With r2SCAN meta-GGA, we obtain for Si_i in anatase (titania) (lowest-energy structure on the migration pathway) (remark: an unsure charge correction; not checked against measurements) a relaxation volume at charge +4, Fermi level at the top of the valence band of 14.2 Å³ and a relaxation volume at charge +4, Fermi level at the bottom of the conduction band of 12.0 Å³.
With r2SCAN+rVV10, we obtain for a full inhibitor layer of butanethiol (bound by BuSH → C4H9S* + H*) on bare NiSi(010), in the setting Pnma, whose b is the shortest axis (1.13 nm² cell, 4.4 molecules per nm²) (remark: the slab has a lower form) a mean S–Ni bond distance between adsorbate and surface of 2.27 Å, a mean S–Si bond distance between adsorbate and surface of 2.32 Å, an average Bader charge on each molecule's largest adsorbed fragment of -0.44 e and a Δμz of the cell relative to the uninhibited surface, with z along the outward normal and positive meaning positive end outward of 1.00 e Å.
With r2SCAN ΔSCF, we obtain for an O atom (neighbours Zn at 1.90 Å (which has 4 O), Zn at 1.91 Å (4 O), Zn at 1.98 Å (4 O)) in amorphous In-Ga-Zn-O (In:Ga:Zn = 5:1:6) (quenched structure 3, no defects) (remark: not checked against measurements; a learned potential made the glass) an O 1s core-level binding energy shift relative to the O average in the defect-free film of 0.14 eV.
Calculations on off-center C on Mo's site in Mo3Si (Pm-3n) with r2SCAN meta-GGA (remark: not checked against measurements) yield an E_f − E_f,min for C sites, Mo-rich limit bounded by zero native defect formation energy of 1.43 eV, an E_f − E_f,min for C sites, Si-rich limit bounded by zero native defect formation energy of 0.00 eV and an E_f − E_f,min for C sites at mid-range chemical potentials of 0.00 eV.
Calculations on the gas-phase reaction Co(MeCp)(chd) + H2 → CoH(chd) + MeCpH (chd: 1,3-cyclohexadiene) with transition-state theory on PBE0-D3(BJ) (remark: not checked against measurements; the products need a change of spin; oxidative addition wasn't searched) yield a log10 of the rate per molecule in s⁻¹ at a co-reactant partial pressure of 100 Pa and 200 °C of -17.6, a log10 of the rate per molecule in s⁻¹ at a co-reactant partial pressure of 100 Pa and 300 °C of -13.9 and a log10 of the rate per molecule in s⁻¹ at a co-reactant partial pressure of 100 Pa and 400 °C of -11.2.
Calculations on the reaction Sc(Me-amd)3(g) + 3 [Al(CH3)2Cl]2(g) → Al3Sc(s) + 3 Al(CH3)Cl2(g) + 3 CH3CHNCH3(g) + 9/2 C2H4(g) + 3 HCN(g) + 6 H2(g) (Me-amd: N,N'-dimethylacetamidinate) with ωB97M(2) with measured sublimation enthalpies and rev-vdW-DF2's formation energy of the solid (remark: the same calculation in ωB97M-V missed its lab check) yield an enthalpy change of the reaction at 298 K of 16.17 eV.
Calculations on the gas-phase dissociation RuMeF2 → RuMeF + F with B2GP-PLYP-D3(BJ)//ωB97X-D3(BJ) (remark: not checked against measurements) yield a D_0 of 4.68 eV.
Calculations on a C atom (bonded to 3 H and N; one of 8 alike) of intact adsorbed Ti(NMe2)4 on non-crystalline InGaZnO4 carrying 6.9 OH per nm² of surface (surface coverage 0.86 nm⁻²) with r2SCAN+rVV10 (remark: one small patch, and a learned potential made the glass; the surface is metastable, as it has a lower form) yield a shortest C-H bond distance of 1.09 Å, a max. C-H bond distance of 1.10 Å, a bond length d(C-N) of 1.45 Å and a vertical position with respect to the top non-H surface atom prior to adsorption of 3.7 Å.
With RPBE, we obtain for near-interface regular In–O bond, a-Al2O3 on a-In3GaZn2O8 (3.3 Å into the amorphous In3GaZn2O8 from interface 2, total charge 0, reaction: In-O + H2 → In-H + H-O) (remark: one path at one site in one model; the bonds that change differ from those named; an end point may not be fully relaxed; the path dips below its end; not checked against measurements) an energy difference between final and initial states, E_f − Ei of 0.24 eV.
With rev-vdW-DF2, we obtain for the reaction Al(CH3)3* + RhCl(CO)2* → Al(CH3)3Cl* + Rh(CO)2* on Al/Rh-terminated RhAl(110) (remark: this method missed its lab check) a barrier height from the separately adsorbed reactants of 0.29 eV.
With r2SCAN meta-GGA, we obtain for the (H_i–Sc_Hf) defect complex in ordered Hf0.5Zr0.5O2 (Pc, monoclinic) (polar orthorhombic phase, Hf and Zr in alternate (001) planes, charge +1, C1 symmetry, local vibrational mode: the 2nd highest of 3, a bend or wag of H across its bond to O) a fraction of the mode's kinetic energy localized on the defect's H atom of 0.92 and a modal KE fraction (O neighbour, 0.98 Å from defect H) of 0.04.
Calculations on an In atom (bonded to 5 O; 3.87 Å from the defect) at an O vacancy holding one H (charge -1; as H on metal; the missing O was bonded to 4 In; nearest metals In at 2.1 Å, In at 2.3 Å, In at 2.3 Å, In at 2.6 Å and Ga at 3.1 Å) in a-InGaO (In:Ga = 1:1) with LAK on r2SCAN geometries (remark: such values missed their lab check, which had only other elements; a learned potential made the glass; it may ionize in a larger cell; metals trap two of the electrons, and in HSE06 such forms are almost never as stable as charge +1) yield a C_Q (e²qQ/h) of ¹¹⁵In of -121 MHz.
Calculations on [GeF6]²⁻(aq) (octahedral, S = 0) with B3LYP-D4/C-PCM with 12 explicit outer waters yield an average Ge–F bond length of 1.829 Å, a nHB donated to outer-shell waters of 0.00 and a number of hydrogen bonds donated to the solute by outer-shell water molecules of 7.
Calculations on Si at the coincidence boundary between Mo (110) and Ti (0001) (areal solute density 1/1.05 nm⁻², commensurate 15:14 surface cells, θ = 0.4°, ε(Ti) = 1.4%, -0.6%) with GGA-PBEsol (remark: the same calculation in r2SCAN missed its lab check; an idealized interface, with no sites tried inside the Ti; the partner has distorted) yield a Rice-Wang strengthening energy per solute atom (positive = strengthening, negative = embrittling), solute remaining on the Mo surface of 0.41 eV.
With r2SCAN+rVV10, we obtain for the reaction Mo(MeCp)(CO)2(NO) → C8H6MoNO3* + H* (by C-H scission; Mo(MeCp)(CO)2(NO) = dicarbonyl(methylcyclopentadienyl)(nitrosyl)molybdenum) on clean Cu(111) (in-plane cell area 0.88 nm²) a dTS(C–H) of the bond cleaved in the reaction of 1.66 Å and a lower bound for the imaginary normal-mode frequency of the first-order saddle point of 819 1/cm.
With DLPNO-CCSD(T)/CBS//B3LYP-D4 plus ωB97M-V/SMD solvation, we obtain for Si–O bond hydrolysis of the low-k SiCOH model cluster Si(OSiH3)2(CH3)-OSiH3 in liquid water (in neat water with 3 additional explicit waters, associative route) (remark: this method missed its lab check) an activation free energy at 25 °C (largest rise from the reactants or any earlier minimum) of 128.6 kJ/mol and a per-bond log10 TST rate (rate in s⁻¹) in water alone at T = 25 °C of -9.7.
Calculations on an O atom (in CO; bonded to C; one of 2 alike) of reacted dicobalt hexacarbonyl tert-butylacetylene (split into C10H10Co2O4 (on Rh) and 2 × CO (on Rh)) on clean Rh(111) (surface coverage 1.01 nm⁻²) with RPBE ΔSCF on r2SCAN+rVV10 geometries (remark: its lab check passed, but had no case like this; other products may be lower) yield an EB(O 1s) (EF = 0, calibrated to one experimental line) of 530.31 eV.
Calculations on the gas-phase reaction SiMe3(NHSiMe3) + NH3 → SiMe2(NH2)(NHSiMe3) + CH4 with transition-state theory on r2SCAN-D4//PBE0-D3(BJ) (remark: not checked against measurements; the barrier from the reactants' complex may be much higher) yield a log10 of the rate per molecule in s⁻¹ at a co-reactant partial pressure of 100 Pa and 200 °C of -19.4, a log10 of the rate per molecule in s⁻¹ at a co-reactant partial pressure of 100 Pa and 300 °C of -15.7 and a log10 of the rate per molecule in s⁻¹ at a co-reactant partial pressure of 100 Pa and 400 °C of -13.0.
Calculations on monoclinic (P21/c) Hf0.5Zr0.5O2 with V on 12.5% of the cation sites and N on 6.25% of the anion sites (stress-free, one quasi-random Hf14Zr14V4O60N4 cell) with GGA-PBEsol (remark: not checked against measurements) yield a ⟨ε∞⟩ of 5.59.
Calculations on a freestanding (010)-oriented monoclinic ZrO2 (P21/c) thin film with a thickness of 12 cation layers (clean surface) with PBEsol on r2SCAN+rVV10 geometries (remark: not checked against measurements) yield a surface energy (mean of both faces) of 1.35 J/m^2, a ΔE vs. bulk monoclinic (P21/c) of 188.2 meV per cation and an absolute electrostatic potential energy difference between the vacuum regions on either side of the slab of 0.00 eV.
Calculations on an In atom (bonded to 5 O and 1 H; to 6 O without the defect; 1.89 Å from the defect) at an O vacancy holding one H (charge -1; as H on metal; the missing O was bonded to 1 In, 1 Ga and 2 Zn; nearest metals Zn at 1.4 Å, Ga at 1.6 Å, Zn at 2.3 Å, In at 2.4 Å and Ga at 3.4 Å) in amorphous In-Ga-Zn-O (In:Ga:Zn = 1:3:2) with r2SCAN meta-GGA (remark: not checked against measurements; a learned potential made the glass; it may ionize in a larger cell; metals trap two of the electrons, and in HSE06 such forms are almost never as stable as charge +1; without the cell's charged background, about 0.2 eV higher per unit of positive charge; with the core hole its sign may differ) yield an In 1s binding energy shift without final-state effects, relative to the In average in the defect-free film of -0.17 eV and an initial-state contribution to the In 1s binding energy shift, referenced to the same atom with no defect present of -0.32 eV.
Calculations on a surface Co atom (bonded to 9 Co, and to N and F of the adsorbate; 0.3 Å above the adsorbate-free surface's top heavy atom) beside reacted NF3 (split into N (on Co) and 3 × F (on Co)) on clean Co(0001) (surface coverage 1.19 nm⁻²) with RPBE ΔSCF on r2SCAN+rVV10 geometries (remark: its lab check passed, but had no case like this; other products may be lower; about the mean of a spin-split line) yield a cobalt 2p3/2 core-electron binding energy shift (ΔCEBE) from the same level in the substrate of -0.18 eV.
Calculations on the S–vacancy complex in palladium (Fm-3m, cubic) (equilibrium vacancies, 1 bar S2, compound formation excluded) with r2SCAN meta-GGA (remark: not checked against measurements; run without spin, though r2SCAN would give the crystal moments; beyond the dilute limit, so only a formal value) yield a log₁₀ solubility of S (S/host atomic ratio) at 100 °C of 4.0, a log₁₀ solubility of S (S/host atomic ratio) at 400 °C of 0.7 and a log₁₀ solubility of S (S/host atomic ratio) at 800 °C of -0.8.
Calculations on the removal of one surface atom as RuO4(g) on initially unpassivated RuAl(110) with oxygen adsorbed to an areal density of 4.0 atoms/nm² (1.00 nm² slab cell) with RPBE//r2SCAN+rVV10 (remark: not checked against measurements; an upper bound; r2SCAN+rVV10's magnetism here may be an artefact; this coverage is unstable against its neighbours, or a lower structure was missed) yield an energy required for removal at the least strongly held site found, any ligands being taken from the surface of 7.77 eV.
With LAK on r2SCAN geometries, we obtain for an O atom (bonded to 2 In and 2 Zn; 2.94 Å from the defect) at an O vacancy holding one H (charge +1; as H on metal; the missing O was bonded to 3 In and 1 Zn; nearest metals Zn at 1.8 Å, In at 2.1 Å, In at 2.5 Å, In at 2.6 Å and Zn at 3.6 Å) in amorphous In-Ga-Zn oxide (In:Ga:Zn = 3:1:2) (remark: such values missed their lab check; a learned potential made the glass) a ¹⁷O quadrupolar coupling constant C_Q of -2.58 MHz.
With GGA-PBEsol, we obtain for wurtzite Al0.67Sc0.33N with Y on 8.33% of the cation sites ((0001) film at -1% biaxial strain, one quasi-random Al28Sc16Y4N48 cell) (remark: the same calculation in r2SCAN+rVV10 missed its lab check) a high-frequency dielectric constant perpendicular to the c axis of 5.67 and an electronic dielectric constant along [0001] of 5.90.
With r2SCAN meta-GGA, we obtain for Si_i in pentatitanium trisilicide (P63/mcm, hexagonal) (remark: this method missed its lab check on diffusion in compounds; a lower path may exist; uses lower magnetic states in which it wasn't relaxed) an activation energy for migration within the ab plane of 4.59 eV and an activation energy for diffusion in the basal plane (formation + migration), stoichiometric crystal at 300 °C of 6.19 eV.
Calculations on the gas-phase ligand exchange ScCp2Cl + BH3 → ScHCp2 + BH2Cl with collision-limit rate theory on r2SCAN-D4//ωB97X-D3(BJ) (remark: not checked against measurements; no saddle was found, and the real rate may be far lower) yield an upper bound on log10(k∞/cm³ molecule⁻¹ s⁻¹) at 100 °C of -25.4, an upper bound on log10(k∞/cm³ molecule⁻¹ s⁻¹) at 200 °C of -21.8, an upper bound on log10(k∞/cm³ molecule⁻¹ s⁻¹) at 300 °C of -19.5 and an upper bound on log10(k∞/cm³ molecule⁻¹ s⁻¹) at 400 °C of -17.8.
With r2SCAN+rVV10, we obtain for an inhibitor layer of butyltrihydroxysilane (bound by Si(nBu)(OH)3 + H* → SiC4H11O2* + H2O) on non-crystalline SiO2 with 4.1 surface OH groups per square nanometer (1.45 nm² surface unit cell, packing density 0.7 molecules/nm²) (remark: one patch of a glass that a learned potential made; the slab has a lower form) a mean Si–O bond distance between adsorbate and surface of 1.62 Å, an average Bader charge on each molecule's largest adsorbed fragment of 0.88 e and a Δμz of the cell relative to the uninhibited surface, with z along the outward normal and positive meaning positive end outward of 0.47 e Å.
With r2SCAN meta-GGA, we obtain for F on C's site in 4H-SiC (P63mc) (on the quasi-cubic site of C, net spin 0 μB at charge +1 and 1 μB at charge 0) (remark: this method missed its lab check) a (+/0) charge transition level above the VBM of 2.41 eV and a (+/0) charge transition level below the CBM of 0.20 eV.
Calculations on a 4-layer stack of InSe in AbbA BccB CaaC AccA stacking (bottom-up stacking notation, uppercase anions) with DFT-LDA (remark: not checked against measurements) yield a valence band maximum with respect to the top-surface vacuum level of -5.563 eV and a CBM energy referenced to the top-surface vacuum level of -4.881 eV.
With PBE0-D3(BJ)//ωB97X-D3(BJ), we obtain for gaseous NiBr⁺ (triplet, cation of: nickel monobromide) (remark: the singlet is spin-contaminated, so the true gap is probably about twice this; a ground state's spin is unsure) a relative electronic energy of the singlet (triplet = 0) of 0.44 eV.